Simulation summary

Within r²SCAN+rVV10, In2Se3 (C2) is found to have a net magnetization of 0.00 μ_B/atom.
Within DFT (r2SCAN), kyawthuite (bismuth antimonate) is found to have a theoretical minimum direct band gap of 3.41 eV.
La3AlSe6 (Cmc21) was studied in hybrid DFT (HSE06), where its theoretical energy gap equals 2.62 eV.
Within DFT (r2SCAN), Re2MnB6 (Cmcm) is found to have a crystallographic density Dx of 10.51 g cm⁻³, an energy relative to competing phases of 58 meV/atom, a cohesive energy per atom of 6.47 eV/atom and a density of states at the Fermi level of 0.22 per eV per atom.
Ni2Cu3Zn4Sn (R3m) was studied in hybrid DFT (HSE06), where its net magnetization equals 0.00 μ_B/atom.
Within DFT (r2SCAN), Zr2N2Te (P-3m1) is found to have a crystallographic density Dx of 6.69 g cm⁻³, an energy relative to competing phases of 5 meV/atom, a cohesive energy per atom of 6.29 eV/atom and a density of states at the Fermi level of 0.11 per eV per atom.
BaSrCuSF3 (P4/nmm) was studied in DFT (r2SCAN), where its V/N equals 17.8 A^3/atom.
La4FeIr5 (Pmna) was studied in DFT (r2SCAN), where its ΔHf equals -0.65 eV/atom.
La2Si3 (Cmcm) was studied in DFT (r2SCAN) (remark: the magnetic order is undecided), where its largest local moment equals 0.07 μ_B, its magnetization equals 0.02 T, its absolute DOS spin polarization at EF equals 25 % and its energetic preference for ferromagnetism over the lowest-lying alternative ordering equals 3 meV per magnetic atom.
Within DFT (r2SCAN), the (0001) facet of Ni14Cu10Ag3 (P-3m1) is found to have an E_surf of 1.21 J m⁻².
Within DFT (r2SCAN), the (113) surface of Ta3MoNi2 (Fmm2) (no spin) is found to have an E_surf of 2.79 J m⁻².
The (100) surface of YZr2V3N3 (Pmm2) was studied in DFT (r2SCAN), where its E_surf equals 1.20 J m⁻².
The (201) surface of Sc4Te3Se (Cmmm) was studied in DFT (r2SCAN), where its E_surf equals 0.44 J m⁻².
CeThO4 (I41/amd) was studied in r²SCAN+rVV10, where its crystallographic density Dx equals 8.67 g cm⁻³, its energy relative to competing phases equals 8 meV/atom and its cohesive energy per atom equals 7.68 eV/atom.
Within hybrid DFT (HSE06), RbInSb (C2/m) is found to have a theoretical minimum direct band gap of 0.68 eV and a theoretical energy gap including spin-orbit interaction of 0.38 eV.
Within r²SCAN+U+rVV10, CoCr3Cl12 (P2) (remark: the magnetic order is undecided) is found to have a largest local moment of 2.74 μ_B, a magnetization of 0.30 T and an energetic preference for ferromagnetism over the lowest-lying alternative ordering of 0.0 meV per magnetic atom.
Within r²SCAN+rVV10, CsTa4Si8N16 (P-6m2) is found to have a V/N of 13.2 A^3/atom.
ZnIn2SnN4 (I-42m) was studied in r²SCAN+rVV10, where its V/N equals 14.4 A^3/atom.
Within DFT (r2SCAN), Zr2Sn (P6_3/mmc) is found to have a crystallographic density Dx of 7.54 g cm⁻³, a cohesive energy per atom of 5.39 eV/atom and a density of states at the Fermi level of 0.24 per eV per atom.
Within DFT (r2SCAN), YWO4 (P-1) is found to have a net magnetization of 0.00 μ_B/atom.
The (01-1) surface of Cu3Ta2O8 (P-1) was studied in DFT-PBEsol, where its E_surf equals 0.70 J m⁻².
Within r²SCAN+rVV10, the (001) facet of BaMgI4 (I4_1/a) is found to have an E_surf of 0.24 J m⁻².
Within DFT (r2SCAN), the (110) facet of Ba3Y2Si3O12 (Ia-3d) (remark: may be polar) is found to have an E_surf of 1.64 J m⁻².
Within derived from a search for surface states (r²SCAN), Mg3ZnO4 (P6_3/mmc) is found to have a surface band gap as a percentage of the bulk gap at the semi-local level of 99 %.
BaZn(O2)2 (I-42d) was studied in hybrid DFT (HSE06), where its theoretical energy gap equals 4.63 eV.
HoScSe (P4/nmm) was studied in DFT (r2SCAN), where its crystallographic density Dx equals 6.54 g cm⁻³, its energy relative to competing phases equals 8 meV/atom and its density of states at the Fermi level equals 0.68 per eV per atom.
Within r²SCAN+U+rVV10, NaCo2O4 (P2_1/m) is found to have a V/N of 10.6 A^3/atom.
Within a learned potential, harmonic, on a structure that the potential relaxed and DFT didn't, Ba21W6MoO42 (R-3) is found to have a frequency of the softest zone-centre optic mode with a machine-learning interatomic potential (negative when imaginary) of 20 1/cm, a MLIP highest zone-center phonon frequency without the non-analytical correction of 802 1/cm, a MLIP-predicted frequency of the softest cell-doubling mode (negative for an unstable mode) of -16 1/cm, a frequency of the most unstable phonon mode with a machine-learned interatomic potential (negative, or 0 if all modes are stable) of -16 1/cm and an upper limit of the phonon spectrum predicted by an ML potential of 802 1/cm.
Ba9Nb7F53 (P1) was studied in hybrid DFT (HSE06), where its theoretical energy gap equals 5.87 eV.
Within r²SCAN+rVV10, the (0001) surface of Rh2Bi (P63/mmc) is found to have an E_surf of 1.24 J m⁻².
Within r²SCAN+rVV10, RbNaBa5Sc4Sn4 (I4mm) is found to have a Wulff-averaged surface energy of 0.36 J m⁻², a Wulff area fraction of the main facet family of 62 %, a flatness of the minimum-surface-energy crystal shape of 3.23, an elongation of the Wulff polyhedron of 1, a sphericity of the equilibrium crystal shape of 0.73 and a formation energy E_f of 5 nm NPs of -0.406 eV/atom.
SrAg7FeV7F48 (C2/m) was studied in DFT (r2SCAN), where its crystallographic density Dx equals 3.78 g cm⁻³, its energy relative to competing phases equals 29 meV/atom and its cohesive energy per atom equals 4.18 eV/atom.